| Crystal | Space group | Theory | Result |
|---|---|---|---|
| V2Ru2SbAs | Pm | DFT (r2SCAN) | hole mass (along b) 0.73 m_e; hole mass (at 15° from [10−1]) 0.90 m_e; hole mass (at 15° from [101]) 1.1 m_e |
| intermetallic VRh₃Pt₂ | Cmmm | DFT (r2SCAN) | electrons per atom (filled shells, V 3d) 3.7; band centre from the Fermi level (filled shells, V 3d) -2.55 eV; electrons per atom (filled shells, Rh 4d) 8.2; band centre from the Fermi level (filled shells, Rh 4d) -2.96 eV; electrons per atom (filled shells, Pt 5d) 8.9; band centre from the Fermi level (filled shells, Pt 5d) -3.73 eV |
| Cs2RbK3I6 | C2/m | r²SCAN+rVV10 | electrons per atom (filled shells, Cs 5p) 6.0; band centre from the valence band top (filled shells, Cs 5p) -6.90 eV; electrons per atom (filled shells, Rb 4p) 6.0; band centre from the valence band top (filled shells, Rb 4p) -9.51 eV; electrons per atom (filled shells, K 3p) 6.0; band centre from the valence band top (filled shells, K 3p) -12.24 eV |
| titanium tantalum oxide (TiTaO₄) | Pc | r²SCAN+U | elastic constant (C11) 287 GPa; elastic constant (C12) 174 GPa; elastic constant (C13) 159 GPa; elastic constant (C22) 311 GPa; elastic constant (C23) 140 GPa; elastic constant (C33) 319 GPa |